Simulation summary

| crystal | symmetry | system | functional | remark | result | measured |
|---|---|---|---|---|---|---|
| FeGe2 | C2/m | - | DFT-PBEsol | - | average volume per atom 13.9 Å³/atom | - |
| niobium germanide Nb7Ge | I4/mmm, tetragonal | - | PET-OMat-S (machine-learned potential) | - | lowest zone-centre optic mode frequency (negative when imaginary) 79.18 cm-1 | - |
| yttrium gallium selenide Y2Ga2Se | R-3m, rhombohedral | +3% biaxial strain in the (0001) plane | DFT-r2SCAN | - | strain component in the direction normal to (0001) -2.176 % | - |
| BaPdGa6 | P4/mmm | - | PET-OMAD-S (machine-learned potential) | - | average volume per atom 19.8 Å³/atom | - |
| C2H4S2 | Pna21 | +1.5% shear strain between [010] and [100] | r²SCAN+D3(BJ) | - | tangential stress 0.028 GPa | - |
| lanthanum aluminum indium oxide La2AlInO6 | R-3, rhombohedral | - | DFT-r2SCAN | - | crystal density 6.876 g/cm^3; avg. NN distance rNN 2.033 Å; cell parameter a 5.649 Å; length of lattice vector c 13.52 Å; mean In-site bond distance (CN = 6) 2.145 Å | - |
| ilmenite-type ZnTiO3 | R-3 | - | DFT-HSE06 | - | calculated bandgap 4.83 eV | band gap 3.1 eV |
| Al2B2P3As | P3m1, trigonal | - | PET-MAD-S 1.6 (machine-learned potential) | - | C44 55.07 GPa; Poisson's ratio (Hill) 0.229; empirical-model Hv 10.22 GPa; longitudinal sound velocity vl (polycrystalline) 7.894 km/s; transverse wave speed cT in a polycrystalline solid 4.683 km/s; Debye temperature derived from elastic moduli 608.0 K | - |
| Ti-W-Al compound Ti2WAl | P4/mmm, tetragonal | - | SCAN | - | average volume per atom 15.9 Å³/atom | - |
| Ga2Al4As3Bi3 | P3m1 | - | DFT-HSE06 | doubtful: it includes the strain energy of another functional's geometry | heat of formation -0.22 eV/atom | - |
| manganese cobalt germanide Mn2CoGe | F-43m, cubic | at 4 GPa | DFT-r2SCAN | doubtful: the cells may be in different spin or electronic states, so their differences needn't come from the stated change | ΔV/V -10.47 % | - |
| hafnium titanium germanide HfTiGe | P4/nmm, tetragonal | - | DFT-PBEsol | - | average volume per atom 17.2 Å³/atom | - |
| In5AsSb4 | R3m, rhombohedral | +3% biaxial strain in the (0001) plane | DFT-PBEsol | - | density of states within about 0.2 eV of the Fermi energy 0.075 states/eV per atom; E_strained − E_unstrained 15.95 meV/atom; ⟨σ∥⟩ (tension positive) 2.442 GPa | - |
| lithium radium titanium selenide Li2RaTiSe4 | I-42m, tetragonal | - | sX-LDA | - | calculated bandgap 2.49 eV | - |
| cobalt platinum bromide CoPtBr6 | C2/m, monoclinic | spins alternating (010) planes | DFT-r2SCAN | - | net spin moment 0.00 Bohr magnetons per atom | - |
| NaLiGeTeO6 | R3, rhombohedral | -1% biaxial strain in the (0001) plane | evGW0@r²SCAN | - | calculated bandgap 6.81 eV | - |
| Ru-Cu-Al compound Ru2CuAl6 | C2/m, monoclinic | Immm order | DFT-HSE06 | - | density of states within about 0.4 eV of the Fermi energy 0.387 states/eV per atom | - |
| Sc-Ta-Co-Ga compound ScTaCo4Ga2 | P-6m2, hexagonal | - | N12 | doubtful: it includes the strain energy of another functional's geometry | heat of formation -0.36 eV/atom | - |
| Ni-Ag-Cu-Al compound Ni3AgCu2Al2 | Pmmm, orthorhombic | - | r²SCAN+rVV10 | - | average volume per atom 12.0 Å³/atom | - |
| TaTiVHfS8 | P2/m, monoclinic | - | rev-vdW-DF2 | - | density of states within about 0.4 eV of the Fermi energy 0.401 states/eV per atom; degree of spin polarisation around EF 32.32 %; max. atomic spin moment ms 1.260 Bohr magnetons | - |
| copper chromium aluminum selenide CuCr4AlSe8 | F-43m, cubic | +1% uniaxial strain along [110] | DFT (LDA) | - | max. atomic spin moment ms 3.260 Bohr magnetons | - |
| calcium cobalt copper boride CaCo3CuB | P6/mmm, hexagonal | -0.75% biaxial strain in the (0001) plane | DFT-PBEsol | - | average volume per atom 12.1 Å³/atom | - |
| Y2S2Te | I4/mmm, tetragonal | - | DFT-HSE06 | - | calculated bandgap 1.35 eV | - |
| Ba2AsBr | R-3m, rhombohedral | - | PBEsol+D3(BJ) | - | average volume per atom 35.1 Å³/atom | - |